Calculations on the (1 0 0) face of SrAu3Si2 (C2/m) (thickness t = 7.3 Å) with HISS yield a work function of 3.45 eV.